Calculated properties

[HSE06 on r2SCAN geometries] amorphous In-Ga-Zn-O (In:Ga:Zn = 1:1:4), O atom (bonded to 2 Ga and 2 Zn; 3.13 Å from the defect) at an O vacancy (charge +2; the missing O was bonded to 1 In, 1 Ga and 2 Zn; nearest metals Zn at 1.7 Å, Zn at 2.1 Å, Ga at 2.3 Å, In at 2.7 Å and Zn at 3.1 Å) (remark: such values missed their lab check; a learned potential made the glass): ¹⁷O NMR quadrupolar coupling parameter C_Q = -2.08 MHz
[LAK on r2SCAN geometries] amorphous ternary oxide containing indium and zinc in a mole ratio of 1 to 1, O atom (bonded to 2 In and 2 Zn; to 1 In and 2 Zn without the defect; 2.69 Å from the defect) at interstitial H (charge -1; as H on metal; nearest metals In at 1.8 Å, Zn at 2.3 Å, Zn at 2.7 Å, Zn at 2.9 Å and Zn at 3.0 Å) (remark: such values missed their lab check; a learned potential made the glass; usually not the lowest form at this charge; includes a lasting rearrangement of the glass; the sign means little, as η is near 1): ¹⁷O NMR quadrupolar coupling parameter C_Q = -2.10 MHz
[r²SCAN] amorphous In-Ga-Zn-O (In:Ga:Zn = 2:1:2), O atom (bonded to 1 In and 3 Zn; 3.57 Å from the defect) at an O vacancy (charge +2; the missing O was bonded to 1 Ga and 3 Zn; nearest metals Ga at 2.1 Å, Zn at 2.2 Å, Zn at 2.3 Å, Zn at 2.7 Å and Zn at 3.2 Å) (remark: such values missed their lab check; a learned potential made the glass; includes a lasting rearrangement of the glass): ¹⁷O NMR quadrupolar coupling parameter C_Q = -2.33 MHz, η_Q = 0.50
[HSE06 on r2SCAN geometries] amorphous In-Ga-Zn-O (In:Ga:Zn = 5:1:3), O atom (bonded to 2 In and 1 Ga; 2.68 Å from the defect) at an O vacancy holding two H (charge +2; as one H on metal and a hydroxyl; the missing O was bonded to 3 In and 1 Ga; nearest metals Ga at 1.8 Å, In at 2.3 Å, In at 2.3 Å, In at 2.3 Å and In at 3.5 Å) (remark: such values missed their lab check; a learned potential made the glass; the sign means little, as η is near 1): ¹⁷O NMR quadrupolar coupling parameter C_Q = 4.52 MHz
[LAK on r2SCAN geometries] amorphous In-Ga-Zn-O (In:Ga:Zn = 1:3:2), O atom (bonded to 1 In and 3 Zn; 2.85 Å from the defect) at an O vacancy (charge +2; the missing O was bonded to 1 In, 1 Ga and 1 Zn; nearest metals In at 2.4 Å, Zn at 2.4 Å, Ga at 3.2 Å, Ga at 3.3 Å and In at 3.4 Å) (remark: such values missed their lab check; a learned potential made the glass; includes a lasting rearrangement of the glass; the sign means little, as η is near 1): ¹⁷O NMR quadrupolar coupling parameter C_Q = 1.60 MHz
[HSE06 on r2SCAN geometries] non-crystalline InGaZnO4, O atom (bonded to 1 In and 2 Ga; to 1 In, 2 Ga and 1 Zn without the defect; 2.83 Å from the defect) at an O vacancy (charge +2; the missing O was bonded to 1 In, 1 Ga and 2 Zn; nearest metals Zn at 2.2 Å, Zn at 2.4 Å, In at 2.4 Å, Ga at 3.0 Å and In at 3.6 Å) (remark: such values missed their lab check; a learned potential made the glass; includes a lasting rearrangement of the glass): ¹⁷O NMR quadrupolar coupling parameter C_Q = 5.34 MHz
[LAK on r2SCAN geometries] amorphous In-Ga-Zn-O (In:Ga:Zn = 10:1:1), O atom (bonded to 4 In; 3.97 Å from the defect) at interstitial H (charge -1; as a hydroxyl; nearest metals In at 2.6 Å, In at 2.6 Å, In at 2.8 Å, In at 2.9 Å and In at 3.0 Å) (remark: such values missed their lab check; a learned potential made the glass; it may ionize in a larger cell; metals trap two of the electrons, and in HSE06 such forms are almost never as stable as charge +1; includes a lasting rearrangement of the glass): ¹⁷O NMR quadrupolar coupling parameter C_Q = 1.98 MHz
[HSE06 on r2SCAN geometries] amorphous ternary oxide containing gallium and zinc in a mole ratio of 5 to 1, O atom (bonded to 3 Ga; 3.98 Å from the defect) at an O vacancy holding two H (charge +2; as one H on metal and a hydroxyl; the missing O was bonded to 2 Ga and 2 Zn; nearest metals Ga at 1.8 Å, Zn at 2.2 Å, Ga at 2.3 Å, Zn at 2.5 Å and Ga at 3.2 Å) (remark: such values missed their lab check; a learned potential made the glass): ¹⁷O NMR quadrupolar coupling parameter C_Q = 4.55 MHz
[r²SCAN] amorphous ternary oxide containing gallium and zinc in a mole ratio of 1 to 2, O atom (bonded to 2 Ga and 1 Zn; 3.58 Å from the defect) at interstitial H (charge -1; as H on metal; nearest metals Ga at 1.5 Å, Zn at 2.2 Å, Zn at 2.3 Å, Zn at 2.9 Å and Zn at 3.4 Å) (remark: such values missed their lab check; a learned potential made the glass; usually not the lowest form at this charge): ¹⁷O NMR quadrupolar coupling parameter C_Q = 5.10 MHz, η_Q = 0.61
[HSE06 on r2SCAN geometries] amorphous In-Ga-Zn-O (In:Ga:Zn = 3:1:1), O atom (bonded to 3 In and 1 Ga; 2.94 Å from the defect) at an O vacancy (charge 0; the missing O was bonded to 2 In and 1 Ga; nearest metals Ga at 1.6 Å, In at 1.9 Å, In at 2.6 Å, In at 3.5 Å and In at 3.7 Å) (remark: such values missed their lab check; a learned potential made the glass; it may ionize in a larger cell): ¹⁷O NMR quadrupolar coupling parameter C_Q = 4.08 MHz
[LAK on r2SCAN geometries] amorphous In-Ga-Zn-O (In:Ga:Zn = 1:3:6), O atom (bonded to 1 Ga and 3 Zn at 1.89 to 2.20 Å), defect-free, melt-quenched sample 1 (remark: such values missed their lab check; a learned potential made the glass): ¹⁷O NMR quadrupolar coupling parameter C_Q = 2.71 MHz
[LAK on r2SCAN geometries] amorphous In-Ga-Zn-O (In:Ga:Zn = 4:1:1), O atom (bonded to 4 In and 1 Zn at 2.02 to 2.46 Å), defect-free, melt-quenched sample 3 (remark: such values missed their lab check; a learned potential made the glass; the sign means little, as η is near 1): ¹⁷O NMR quadrupolar coupling parameter C_Q = 0.79 MHz
[HSE06 on r2SCAN geometries] non-crystalline Ga2O3, O atom (bonded to 3 Ga at 1.83 to 1.92 Å), defect-free, melt-quenched sample 3 (remark: such values missed their lab check; a learned potential made the glass): ¹⁷O NMR quadrupolar coupling parameter C_Q = 5.49 MHz
[r²SCAN] amorphous In-Ga-Zn-O (In:Ga:Zn = 2:1:1), O atom (bonded to 4 In; 3.06 Å from the defect) at an O vacancy (charge 0; the missing O was bonded to 3 In; nearest metals In at 1.7 Å, In at 1.9 Å, In at 2.3 Å, In at 3.1 Å and Ga at 3.3 Å) (remark: such values missed their lab check; a learned potential made the glass): ¹⁷O NMR quadrupolar coupling parameter C_Q = 2.86 MHz, η_Q = 0.78
[HSE06 on r2SCAN geometries] amorphous In-Ga-Zn oxide (In:Ga:Zn = 3:2:1), O atom (bonded to 1 In and 2 Ga; 3.38 Å from the defect) at interstitial H (charge +1; as a hydroxyl; nearest metals In at 2.6 Å, Ga at 2.6 Å, In at 2.8 Å, In at 3.1 Å and In at 3.1 Å) (remark: such values missed their lab check; a learned potential made the glass; includes a lasting rearrangement of the glass): ¹⁷O NMR quadrupolar coupling parameter C_Q = 6.27 MHz
[r2SCAN with semicore states] amorphous In-Ga-Zn-O (In:Ga:Zn = 1:1:2), O atom (bonded to 1 In, 1 Ga and 2 Zn at 1.94 to 2.18 Å), defect-free, melt-quenched sample 3 (remark: such values missed their lab check; a learned potential made the glass): ¹⁷O NMR quadrupolar coupling parameter C_Q = 0.95 MHz
[r²SCAN] amorphous In-Zn oxide (In:Zn = 5:1), O atom (bonded to 3 In and 1 Zn; 2.45 Å from the defect) at an O vacancy (charge +2; the missing O was bonded to 4 In and 1 Zn; nearest metals Zn at 2.2 Å, In at 2.5 Å, In at 2.6 Å, In at 2.7 Å and In at 2.8 Å) (remark: such values missed their lab check; a learned potential made the glass; the sign means little, as η is near 1): ¹⁷O NMR quadrupolar coupling parameter C_Q = -1.32 MHz, η_Q = 0.96
[HSE06 on r2SCAN geometries] amorphous ternary oxide containing indium and zinc in a mole ratio of 1 to 3, O atom (bonded to 2 In and 2 Zn; 2.92 Å from the defect) at an O vacancy holding two H (charge +2; as one H on metal and a hydroxyl; the missing O was bonded to 3 In and 1 Zn; nearest metals Zn at 2.1 Å, In at 2.1 Å, In at 2.2 Å, In at 2.7 Å and Zn at 2.8 Å) (remark: such values missed their lab check; a learned potential made the glass): ¹⁷O NMR quadrupolar coupling parameter C_Q = 3.18 MHz
[LAK on r2SCAN geometries] amorphous In-Ga-Zn oxide (In:Ga:Zn = 2:1:3), O atom (bonded to 2 In and 2 Zn at 2.01 to 2.49 Å), defect-free, quenched sample 1 (remark: such values missed their lab check; a learned potential made the glass): ¹⁷O NMR quadrupolar coupling parameter C_Q = -2.63 MHz
[HSE06 on r2SCAN geometries] amorphous In-Ga-Zn-O (In:Ga:Zn = 4:2:3), O atom (bonded to 2 In and 2 Ga; 3.20 Å from the defect) at an O vacancy holding one H (charge -1; as H on metal; the missing O was bonded to 1 In, 1 Ga and 2 Zn; nearest metals In at 1.4 Å, In at 2.1 Å, In at 2.1 Å, Zn at 3.0 Å and Ga at 3.4 Å) (remark: such values missed their lab check; a learned potential made the glass; metals trap two of the electrons, and in HSE06 such forms are almost never as stable as charge +1): ¹⁷O NMR quadrupolar coupling parameter C_Q = 2.37 MHz
[LAK on r2SCAN geometries] amorphous ternary oxide containing indium and gallium in a mole ratio of 1 to 1, O atom (bonded to 2 In and 1 Ga; 3.29 Å from the defect) at an O vacancy (charge 0; the missing O was bonded to 2 In and 1 Ga; nearest metals Ga at 1.7 Å, In at 1.9 Å, In at 2.0 Å, Ga at 3.7 Å and In at 3.7 Å) (remark: such values missed their lab check; a learned potential made the glass; the structure isn't a minimum in HSE06): ¹⁷O NMR quadrupolar coupling parameter C_Q = 4.57 MHz
[HSE06 on r2SCAN geometries] amorphous In-Ga-Zn oxide (In:Ga:Zn = 1:2:1), O atom (bonded to 2 Ga and 1 Zn; 3.72 Å from the defect) at an O vacancy holding two H (charge +2; as one H on metal and a hydroxyl; the missing O was bonded to 2 In, 1 Ga and 1 Zn; nearest metals Zn at 2.0 Å, Ga at 2.1 Å, In at 2.5 Å, In at 2.9 Å and Ga at 3.2 Å) (remark: such values missed their lab check; a learned potential made the glass): ¹⁷O NMR quadrupolar coupling parameter C_Q = 5.68 MHz
[r²SCAN] amorphous In-Ga-Zn-O (In:Ga:Zn = 1:4:1), O atom (bonded to 3 Ga; 2.75 Å from the defect) at an O vacancy (charge +2; the missing O was bonded to 1 In and 2 Ga; nearest metals Ga at 2.1 Å, Ga at 2.3 Å, Ga at 2.5 Å, In at 2.9 Å and Ga at 2.9 Å) (remark: such values missed their lab check; a learned potential made the glass): ¹⁷O NMR quadrupolar coupling parameter C_Q = 5.72 MHz, η_Q = 0.46
[r²SCAN] amorphous ternary oxide containing indium and gallium in a mole ratio of 1 to 2, O atom (bonded to 1 In and 2 Ga at 1.89 to 2.11 Å), defect-free, melt-quenched sample 1 (remark: such values missed their lab check; a learned potential made the glass): ¹⁷O NMR quadrupolar coupling parameter C_Q = 4.57 MHz, η_Q = 0.81